DFT results

Within HSE06, a Se-for-O substitution (site 2 of 3) in CaMg₃C₄O₁₂ in No. 155 (substitution level 1/24) is found to have a substitution energy of 5.4 eV.

CsKTeSe in No. 156 was studied in r²SCAN, where its reciprocal of the direction-averaged inverse hole effective mass equals 1.889 mₑ, its VRH shear modulus G equals 6.53 GPa, its E_VRH equals 16.83 GPa, its elastic stiffness constant C11 equals 23.24 GPa, its elastic stiffness constant C12 equals 12.60 GPa and its elastic stiffness constant C13 equals 8.18 GPa.

HfZrSeTe₃ in No. 8 was studied in mBEEF, where its DOS within ~0.4 eV of EF equals 0.189 states/eV per atom.

Within HSE06, TaWSe₃Te in No. 44 is found to have a DOS within ~0.4 eV of EF of 0.350 states/eV per atom.

The (001) surface of LaCoGe₂ in No. 63 (slab thickness = 8.4 Å) was studied in r²SCAN, where its work function φ equals 3.9 eV.

An Al-for-Ga substitution in PdNiGa in No. 129 (substitution level 1/8) was studied in PBEsol, where its DOS within ~0.4 eV of EF equals 0.663 states/eV per atom.

Ca₃Pd₂As₄ in No. 12 was studied in PBEsol, where its DOS within ~0.2 eV of EF equals 0.312 states/eV per atom.

BaIn₂Sb in No. 99 was studied in HSEsol, where its DOS within ~0.4 eV of EF equals 0.230 states/eV per atom.

Within LDA, the (112̄0) surface of LaNiCu₂ in No. 160 (slab thickness = 8.2 Å) is found to have a work function φ of 3.7 eV.

Within HSE12, an I-for-S substitution (site 2 of 3) in Cu₃PS₄ in No. 31 (3.12% I doping) is found to have a computed largest gap near EF of 1.357 eV, a computed energy separation between the highest filled and lowest empty states of 1.357 eV, a total spin moment ms of the cell of 1 Bohr magnetons and a maximum spin magnetic moment on a single atom of 0.235 Bohr magnetons.

Within r²SCAN, Cr₂C in No. 70 is found to have a volume per atom of 9 Å³/atom.

Cs₂KMoBrCl₅ in No. 107 was studied in PBEsol, where its computed energy gap equals 1.3 eV.